| formula | symmetry | system | theory | remark | ΔE_f [eV/atom] |
|---|---|---|---|---|---|
| YLuO3 | P3m1 | - | DFT (PBEsol) | - | -3.70 |
| ordered SnS1.25Se0.75 | Cm, monoclinic | Cm ordering, 50% unlike pairs | PBE+D3(BJ) | - | -0.46 |
| TiPd4Te6Se4 | P3m1, trigonal | - | DFT (LDA) | doubtful: it includes the strain energy of another functional's geometry | -0.37 |
| SnSi2Ge3 | I-4m2, tetragonal | - | MACE-MPA-0 (machine-learned potential) | - | 0.07 |
| InH2F | P4/mmm, tetragonal | - | DFT (PBE) | - | -0.61 |
| YTiSi | P4/nmm | - | DFT (PBEsol) | - | -0.71 |
| AgLiO | P63/mmc, hexagonal | - | MACE-MPA-0 (machine-learned potential) | - | -0.85 |
| In2GaAs2Sb | P3m1, trigonal | - | WC | - | -0.13 |
| NbReSSe3 | P3m1 | - | SevenNet-0 (machine-learned potential) | doubtful: it includes the strain energy of another functional's geometry | -0.48 |
| TaSi4C5 | Imm2, orthorhombic | - | PET-MAD-S 1.6 (machine-learned potential) | - | -0.17 |
| CdSnSe2 | P4mm | - | MACE-MPA-0 (machine-learned potential) | doubtful: it includes the strain energy of another functional's geometry | -0.26 |
| InCuNiSn | Pmn21, orthorhombic | - | DFT (LDA) | - | 0.09 |
| Hg2SbI | P3m1 | - | SevenNet-0 (machine-learned potential) | - | -0.09 |
| lead metastannate | Amm2, orthorhombic | - | DFT (PBEsol) | - | -1.48 |
| WMoSe2Te2 | P3m1 | - | DFT (PBE) | doubtful: it includes the strain energy of another functional's geometry | -0.32 |
| AgCuCr2Se4 | Cm, monoclinic | - | MACE-MPA-0 (machine-learned potential) | - | -0.36 |
| Au8S | Immm, orthorhombic | - | TPSS | doubtful: it includes the strain energy of another functional's geometry | 0.32 |
| Sc4InAl3N8 | C2/m | - | DFT (PBE) | - | -1.26 |
| WIr | Pm-3m, cubic | - | LAK | - | 0.45 |
| TiHf2NbO8 | P2 | - | vdW-DF-cx | doubtful: it includes the strain energy of another functional's geometry | -3.30 |
| PbCaTiSnO6 | F-43m | - | MACE-MPA-0 (machine-learned potential) | - | -2.36 |
| ordered InAs0.75Sb0.25 | Pc, monoclinic | - | PET-OMat-S (machine-learned potential) | - | -0.19 |
| OsRu3Sb8 | C2/m, monoclinic | - | PET-OMat-S (machine-learned potential) | - | -0.17 |
| Al3Sn | Pm-3n | - | WC | - | 0.20 |
| HfNbC2 | P4/mmm | - | DFT (PBEsol) | - | -0.84 |
| Mn3SnN | R-3m | - | RPBE | doubtful: it includes the strain energy of another functional's geometry | -0.15 |
| Ni2PdIn3 | Cmmm, orthorhombic | - | DFT (PBEsol) | - | -0.31 |
| Sn2OF5 | C2/m, monoclinic | - | DFT (PBE) | doubtful: it includes the strain energy of another functional's geometry | -2.27 |
| KLaHfTiO6 | F-43m, cubic | - | WC | doubtful: it includes the strain energy of another functional's geometry | -3.37 |
| HfSn3O8 | P-4m2 | - | DFT (PBE) | - | -1.94 |
| YSc2AlN4 | Cm | - | r2SCAN+rVV10 | doubtful: it includes the strain energy of another functional's geometry | -1.90 |
| CdBe4S3Se2 | R3m | - | DFT (PBEsol) | - | -0.80 |